Relaxed structures from a DFT study of interstitial H near the interface of SiO2 on Si(001) (model 2)

They can include metastable forms and reference structures, such as a clean host or a free molecule. Learned potentials proposed many of the starting structures, and made any amorphous part.

A periodic cell (H13O168Si334, net moment 1 μB), relaxed in HSE06:
515
Lattice="12.1738 12.1738 0 -12.1738 12.1738 0 0.0833 -0.0539 29.9199" pbc="T T T"
H -0.068 8.158 0.069
H -0.073 20.337 0.075
Si -3.123 6.939 0.225
Si -3.127 19.115 0.228
Si -5.147 10.745 0.545
Si 7.019 10.739 0.555
Si 4.105 5.258 0.681
O -4.331 7.926 0.687
O 7.836 7.92 0.697
Si 4.108 17.424 0.693
Si -11.237 12.568 0.821
Si 0.932 12.574 0.836
O -3.571 17.739 0.948
O -3.575 5.57 0.955
Si -2.125 3.003 1.106
O 3.899 6.807 1.088
Si -1.025 7.745 1.108
Si -2.122 15.18 1.107
O 3.896 18.973 1.094
Si -1.029 19.92 1.113
Si 0.009 4.093 1.233
O -10.127 11.422 1.17
O 2.046 11.427 1.174
H -8.645 13.399 1.169
H 3.526 13.397 1.18
Si -7.258 13.929 1.243
Si 0.011 16.269 1.243
Si -1.263 11.634 1.281
Si 10.911 11.632 1.274
Si 4.913 13.926 1.252
O 2.991 9.102 1.909
O 2.991 21.272 1.91
Si -4.859 8.845 1.955
Si 7.311 8.842 1.964
Si -6.017 12.224 2.224
Si 6.153 12.219 2.233
Si 1.131 2.331 2.295
Si -3.438 4.587 2.255
Si 1.13 14.508 2.308
Si -3.438 16.763 2.254
Si 3.548 7.656 2.435
Si -7.431 15.935 2.377
Si 4.742 15.929 2.389
Si 3.549 19.827 2.439
Si -0.126 6.064 2.48
Si -1.178 9.646 2.483
Si -9.656 10.562 2.474
Si 2.516 10.563 2.477
Si -2.248 13.32 2.497
Si 9.927 13.316 2.494
Si -0.127 18.242 2.485
Si -1.179 21.822 2.485
Si -6.579 8.01 3.525
Si 5.59 8.008 3.531
Si -5.435 16.448 3.549
Si -3.141 9.191 3.634
Si 9.032 9.189 3.636
Si -7.812 11.499 3.623
Si 4.357 11.496 3.632
Si -4.239 12.835 3.648
Si 7.937 12.829 3.648
Si 6.741 16.444 3.552
Si 2.958 3.005 3.678
Si 1.795 6.677 3.71
Si 2.956 15.176 3.69
Si 1.795 18.851 3.717
Si -1.9 5.456 3.839
Si 0.637 10.22 3.843
Si -1.902 17.633 3.84
Si 0.639 22.392 3.842
Si -0.52 1.809 3.878
Si -0.525 13.987 3.887
Si -6.037 6.129 4.904
Si 6.135 6.128 4.908
Si 2.397 4.838 5.049
Si -7.226 9.724 5.028
Si 4.942 9.718 5.036
Si -3.677 10.998 5.029
Si 8.495 10.993 5.032
Si -8.489 13.343 4.975
Si 3.679 13.339 4.987
Si 7.315 14.646 4.997
Si -4.862 14.654 4.999
Si -2.533 7.353 5.053
Si 0.05 12.107 5.139
Si 2.393 17.011 5.058
Si -2.534 19.527 5.058
Si 0.053 24.279 5.136
Si -1.194 3.65 5.164
Si 1.226 8.427 5.179
Si -1.199 15.83 5.169
Si 1.227 20.604 5.183
Si 4.295 5.481 6.311
Si 4.298 17.654 6.307
Si -4.313 6.707 6.412
Si -0.67 7.89 6.44
Si -9.06 9.101 6.409
Si 3.105 9.094 6.415
Si -5.464 10.371 6.415
Si 6.709 10.359 6.419
Si -1.835 11.544 6.414
Si 10.342 11.537 6.41
Si -10.271 12.741 6.416
Si 1.894 12.738 6.428
Si -6.683 14.01 6.354
Si 5.496 13.999 6.352
Si -3.061 15.211 6.434
Si 9.119 15.202 6.429
Si -4.315 18.878 6.416
Si -0.67 20.06 6.441
Si 0.626 4.275 6.485
Si 0.62 16.446 6.494
Si -6.071 12.2 7.746
Si 6.1 12.185 7.746
Si -7.283 15.841 7.719
Si 4.896 15.832 7.706
Si 3.692 19.449 7.741
Si 1.265 2.406 7.763
Si -3.663 4.872 7.759
Si -0.023 6.091 7.818
Si 3.685 7.27 7.75
Si -4.889 8.539 7.769
Si 7.284 8.529 7.779
Si -1.232 9.732 7.786
Si -9.677 10.93 7.775
Si 2.486 10.921 7.783
Si -2.433 13.374 7.768
Si 9.743 13.363 7.765
Si 1.25 14.576 7.778
Si -3.667 17.05 7.774
Si -0.026 18.264 7.824
Si -1.231 21.9 7.787
Si -0.576 1.788 9.1
Si 3.078 3.047 9.114
Si -1.848 5.465 9.147
Si 1.839 6.716 9.124
Si -6.7 7.922 9.13
Si 5.468 7.914 9.139
Si -3.064 9.132 9.125
Si 9.115 9.116 9.133
Si 0.623 10.338 9.12
Si -7.871 11.589 9.128
Si 4.298 11.567 9.127
Si 7.927 12.748 9.116
Si -4.249 12.775 9.121
Si -0.595 13.965 9.127
Si 3.086 15.207 9.099
Si -5.481 16.43 9.133
Si 6.7 16.42 9.115
Si 1.848 18.89 9.112
Si 0.634 22.509 9.104
Si -1.849 17.638 9.164
Si -1.221 3.601 10.448
Si 2.475 17.045 10.429
Si 2.451 4.877 10.459
Si -6.055 6.099 10.459
Si 6.103 6.101 10.486
Si -2.447 7.323 10.475
Si 1.228 8.537 10.505
Si -7.29 9.767 10.483
Si 4.877 9.751 10.497
Si 8.531 10.936 10.5
Si -3.642 10.962 10.491
Si -12.133 12.147 10.48
Si 0.018 12.144 10.507
Si -8.484 13.403 10.5
Si 3.672 13.378 10.485
Si -4.874 14.581 10.482
Si 7.296 14.56 10.456
Si -1.229 15.786 10.483
Si -2.439 19.49 10.501
Si 1.243 20.712 10.493
Si 0.602 4.255 11.776
Si 4.279 5.486 11.827
Si -4.253 6.731 11.841
Si -0.64 7.952 11.837
Si -5.47 10.383 11.839
Si 10.391 11.52 11.835
Si 9.128 15.133 11.793
Si -3.064 15.17 11.85
Si 0.645 16.419 11.754
Si 4.301 17.65 11.795
Si -0.605 20.114 11.842
Si -9.113 9.191 11.851
Si 3.045 9.184 11.867
Si 6.701 10.343 11.86
Si -1.812 11.531 11.873
Si 1.858 12.747 11.863
Si -10.303 12.752 11.852
Si -6.673 13.997 11.892
Si 5.493 13.958 11.854
Si -4.259 18.902 11.863
Si 1.242 2.44 13.12
Si -3.666 4.817 13.07
Si -0.073 6.078 13.102
Si 3.685 7.335 13.146
Si 1.267 14.625 13.129
Si 0.009 18.233 13.085
Si 3.727 19.509 13.108
Si -4.807 8.608 13.199
Si 7.351 8.57 13.249
Si -2.449 13.341 13.225
Si 9.72 13.308 13.184
Si 4.921 15.826 13.156
Si -7.24 15.868 13.217
Si -3.688 17.03 13.152
Si -1.201 9.739 13.304
Si -9.715 10.962 13.317
Si 2.418 10.951 13.327
Si -6.122 12.144 13.266
Si 6.027 12.116 13.25
Si -1.15 21.926 13.279
Si 1.764 6.759 14.348
Si 1.856 18.909 14.345
Si -0.58 1.792 14.438
Si -1.826 17.585 14.414
Si 3.076 3.032 14.471
Si -1.907 5.413 14.45
Si 5.5 7.943 14.543
Si -6.627 7.955 14.49
Si -0.555 14.01 14.458
Si 3.105 15.211 14.483
Si 6.759 16.417 14.509
Si 9.184 9.197 14.642
Si -4.291 12.718 14.603
Si 7.877 12.677 14.56
Si -5.434 16.509 14.643
Si -3.035 9.179 14.689
Si 0.584 10.369 14.743
Si -7.889 11.501 14.739
Si 4.242 11.508 14.726
Si 0.646 22.542 14.735
Si 2.388 4.941 15.623
Si 2.585 17.158 15.666
Si -2.265 19.43 15.708
Si -1.263 3.568 15.777
Si -5.793 6.187 15.777
Si -2.774 7.113 15.835
Si 7.384 14.577 15.834
Si -1.163 15.815 15.807
Si 1.102 8.367 15.942
Si -8.519 13.456 15.937
Si -4.774 14.625 15.885
Si 1.384 20.588 15.915
Si -0.021 0.142 15.999
Si 6.049 6.186 15.998
Si -0.011 12.343 16.001
Si 3.662 13.456 15.951
Si -7.229 9.582 16.102
Si 4.8 9.582 16.081
Si -3.658 11.008 16.147
Si 8.483 10.965 16.104
O -4.294 6.649 16.408
Si 0.53 4.46 16.937
Si 3.93 6.01 17.002
Si 0.665 16.72 16.965
Si 4.287 18.175 16.998
Si -0.388 19.592 17.046
Si -0.72 7.285 17.102
Si 10.096 12.394 17.223
Si -2.046 12.465 17.231
Si 5.572 14.088 17.195
Si -6.646 14.175 17.191
Si 9.313 14.714 17.18
Si -2.803 14.796 17.188
O -5.02 18.839 17.163
Si 3.118 8.257 17.273
Si -10.391 13.109 17.329
Si 1.789 13.123 17.335
Si 3.35 20.394 17.265
Si 6.731 9.91 17.452
Si -5.384 10.008 17.544
O -0.093 5.851 17.567
O 0.107 18.136 17.612
O -6.946 15.556 17.992
O 5.341 15.416 18.108
H -10.023 11.986 18.225
H 2.157 12.006 18.238
O 6.044 12.897 18.193
O -6.252 13.07 18.305
O -0.787 20.463 18.347
Si 7.311 7.755 18.382
Si 1.43 3.017 18.509
O -0.866 8.073 18.505
Si 1.481 15.215 18.518
O -3.097 3.286 18.646
Si 4.195 4.426 18.673
O -3.02 15.548 18.653
Si 4.324 16.541 18.674
O 2.943 8.548 18.884
O 3.034 20.664 18.858
Si 6.038 11.506 19.012
Si -6.174 11.634 19.024
O 2.927 15.791 19.019
O -3.342 19.896 19.003
O 2.849 3.609 19.084
O 9.782 10.118 19.223
O -2.262 10.158 19.161
O -3.356 7.857 19.432
Si -4.896 8.434 19.365
Si -1.676 11.648 19.383
Si 10.445 11.584 19.386
Si -2 20.745 19.36
O -5.949 7.191 19.521
Si -1.939 8.636 19.544
O 6.281 7.304 19.563
O -7.646 11.308 19.624
O 4.547 11.317 19.622
O 0.409 2.945 19.764
O -0.109 11.664 19.842
O 0.524 15.148 19.824
O -0.155 23.78 19.829
O 4.924 5.005 19.991
O 4.932 17.107 20.057
O 7.082 11.594 20.248
Si 8.849 15.323 20.247
O -5.127 11.734 20.26
Si -3.242 15.392 20.252
Si 2.922 8.322 20.49
O 7.842 14.094 20.533
O -4.253 14.169 20.52
Si 2.902 20.46 20.459
Si 5.407 6.418 20.61
H -5.092 9.262 20.575
O -2.527 12.243 20.626
O 9.637 12.238 20.628
Si 5.367 18.543 20.645
O -9.877 12.142 20.758
O 2.334 12.167 20.786
O 1.374 20.071 20.834
O -1.348 20.561 20.817
O -1.908 2.852 20.957
O -3.979 4.451 20.961
O 4.064 7.263 20.956
O 1.435 7.889 20.951
O -1.203 8.635 20.968
Si -8.551 11.219 20.956
Si 3.661 11.243 20.968
Si -4.045 12.65 21.021
Si 8.103 12.576 21.023
O -1.825 15.076 20.952
O -3.91 16.677 20.982
O 4.012 19.383 20.978
Si -11.455 12.063 21.129
Si -0.322 2.731 21.177
O -8.969 9.684 21.194
O 3.235 9.717 21.222
Si 0.758 12.077 21.158
Si -0.247 14.921 21.215
Si -0.053 19.992 21.603
O 0.152 1.283 21.705
Si 0.014 7.886 21.725
O 0.182 13.461 21.744
O -0.464 6.35 21.812
H 7.489 9.306 21.781
O -0.409 18.432 21.765
O -5.873 6 21.926
O -5.862 18.169 21.894
O -7.669 11.681 22.218
O 4.55 11.71 22.224
O 0.08 3.818 22.286
H 7.553 8.758 22.281
O 0.635 10.958 22.288
Si 7.313 16.949 22.295
Si -4.841 16.965 22.292
O 0.606 23.135 22.272
O 0.145 15.957 22.373
H 7.925 12.426 22.468
H -4.213 12.51 22.468
O -5.606 15.596 22.734
O 6.543 15.594 22.756
Si -0.186 5.253 22.95
Si -0.156 17.414 22.973
O -0.002 20.77 23.034
O 0.098 8.616 23.178
Si 0.008 22.321 23.507
O -3.936 5.198 23.562
Si 0.037 10.192 23.558
O -3.948 17.394 23.58
O 1.132 5.735 23.724
O -7.206 13.716 23.719
O -1.47 10.736 23.8
O 10.691 10.711 23.798
Si -7.595 12.155 23.753
Si 4.594 12.166 23.767
O 4.957 13.731 23.755
O 1.133 17.95 23.757
O -1.38 5.282 24.02
O -1.382 17.469 24.006
Si -6.083 14.808 24.069
Si 6.09 14.811 24.098
O -9.045 11.886 24.419
O 3.143 11.896 24.423
Si -2.772 4.778 24.614
O -6.475 11.368 24.596
O 5.709 11.38 24.614
Si -2.77 16.969 24.615
O -2.641 3.168 24.748
O -2.646 15.358 24.748
O -3.979 10.627 24.778
O 8.195 10.614 24.803
O -4.862 14.044 24.824
O 7.318 14.033 24.829
O 0.974 22.548 24.794
O 0.962 10.478 24.86
O 3.21 5.225 25.04
O 5.591 6.341 24.962
O -5.856 8.861 24.971
O 6.303 8.865 24.973
Si -2.462 11.094 25.026
Si 9.714 11.077 25.032
O -6.741 15.899 25.05
O 5.595 18.513 24.975
O 5.456 15.902 25.092
O 3.218 17.394 25.05
Si 1.625 5.389 25.206
O -2.538 12.711 25.212
O 9.643 12.696 25.214
Si 1.636 17.576 25.226
Si -5.461 10.38 25.346
Si 6.709 10.377 25.362
Si -3.361 14.09 25.443
Si 8.819 14.075 25.445
Si 4.722 5.085 25.495
Si -9.821 10.926 25.454
Si 2.373 10.97 25.491
Si 4.728 17.261 25.517
O 0.963 3.966 25.647
O 0.959 16.156 25.655
Si -6.142 7.588 25.901
Si 6.021 7.586 25.896
O -8.876 9.687 25.886
O 3.293 9.706 25.899
O -3.008 5.456 26.069
O -2.996 17.648 26.072
O 1.237 6.615 26.193
O -1.88 10.197 26.236
O 1.26 18.798 26.222
O -1.868 22.353 26.236
O -9.287 14.575 26.578
O 2.894 14.615 26.573
O 7.346 7.233 26.747
Si 1.367 2.893 26.797
O -4.819 7.231 26.753
O -10.108 11.712 26.831
Si 1.368 15.082 26.802
O 0.423 1.554 26.857
O -7.338 7.897 26.941
O 4.822 7.889 26.932
O 2.123 11.758 26.874
O 0.434 13.736 26.86
O -5.528 10.55 26.974
O 6.636 10.539 26.99
O -3.418 14.38 27.028
O 8.76 14.369 27.029
O 4.73 5.133 27.109
O 4.727 17.318 27.132
H -8.561 14.806 27.163
H 3.611 14.804 27.184
Si -3.916 6.009 27.289
Si -8.459 8.99 27.293
Si 3.707 8.984 27.295
Si -3.916 18.193 27.287
O -0.178 8.502 27.5
O -0.17 20.677 27.523
Si 1.062 7.424 27.585
Si -1.061 9.878 27.579
Si 1.077 19.607 27.612
Si -1.068 22.043 27.592
Si -11.298 12.385 27.677
Si 0.891 12.399 27.687
O -4.879 16.973 27.767
O 7.293 16.967 27.776
O 2.398 8.282 27.927
O -0.176 11.204 27.865
O 2.411 20.471 27.944
O -0.205 23.38 27.888
O -6.756 15.079 28.096
O 5.409 15.076 28.106
O 1.17 3.68 28.177
O 1.162 15.864 28.184
Si -6.412 16.668 28.156
Si 5.76 16.664 28.169
O -7.766 10.045 28.32
O 4.402 10.026 28.335
O 5.466 12.449 28.301
O -6.695 12.458 28.288
Si -6.355 10.862 28.36
Si 5.808 10.852 28.374
O -3.043 6.571 28.539
O -2.883 12.331 28.528
O 9.276 12.319 28.53
Si -3.309 13.891 28.548
Si 8.858 13.881 28.549
O -3.05 18.758 28.539
O 0.89 6.27 28.727
O -2.178 9.79 28.771
O 0.909 18.453 28.753
O -2.196 21.951 28.774
Si -6.326 13.836 29.056
Si 5.84 13.83 29.063
O -10.886 12.874 29.168
O 1.272 12.892 29.184
Si 1.296 4.794 29.316
O -4.733 13.974 29.299
O 7.434 13.97 29.297
Si 1.303 16.969 29.329
O -2.331 2.645 29.42
O -2.326 14.829 29.419
Si -2.783 11.093 29.603
Si 9.381 11.084 29.607
O -6.703 17.294 29.606
O 5.478 17.284 29.624
O 2.855 4.76 29.798
O 2.863 16.919 29.806
